Computed values

Crystal; Space group; Method; Fermi-level density of states [per eV per atom]
TiTaB4; #191; DFT-r2SCAN; 0.22
CaIr2Ga2; P4/nmm; DFT-r2SCAN; 0.32
Sr2AgSn; #123; DFT-r2SCAN; 0.44
SrPt3Ge; #63; DFT-r2SCAN; 0.21
Ni3RuSi4; #6; DFT-r2SCAN; 0.20
LaMg2Al2; #139; DFT-r2SCAN; 0.32
YSc5In4; #123; DFT-r2SCAN; 0.59
PbIr2O6; #162; DFT-r2SCAN; 0.35
Ru2AlSb; #225; DFT-r2SCAN; 0.095
Y6CuSe5; #12; DFT-r2SCAN; 0.31
InGa3Sn2; Cmcm; DFT-r2SCAN; 0.42
CrPd6Cu2; #12; DFT-r2SCAN; 0.89
NiPt3; #25; DFT-r2SCAN; 1.12
CaIn2Sb; #123; r²SCAN+rVV10; 0.40
Ca2Zn6Sn3; #189; DFT-r2SCAN; 0.21
Ba2SrGa2; #71; DFT-r2SCAN; 0.55
La5Ag2C2; #55; DFT-r2SCAN; 0.77
α-MoB2; -; DFT-r2SCAN; 0.49
Mg5Zn4; #12; DFT-r2SCAN; 0.33
MnNiRhGe; #119; DFT-r2SCAN; 0.38
Pd5ZnAl4; #123; DFT-r2SCAN; 0.31
NiAsSe; P213; DFT-r2SCAN; 0.52
MnVTe4; P2/m; r²SCAN+rVV10; 0.34
Sr2GaBr; #11; r²SCAN+rVV10; 0.15
Ta4C2N; #166; DFT-r2SCAN; 0.29
Zr2AgGa3; Cm; DFT-r2SCAN; 0.34
Ag7Zn2Ga2; #44; DFT-r2SCAN; 0.25
SiAsPo3; #148; r²SCAN+rVV10; 0.001
Ca3Pd8Ag; #160; DFT-r2SCAN; 0.54
Sc5Ni4Ag; #123; DFT-r2SCAN; 0.74
Zn5Ga3; #65; DFT-r2SCAN; 0.28
HoIrIn; #189; DFT-r2SCAN; 0.59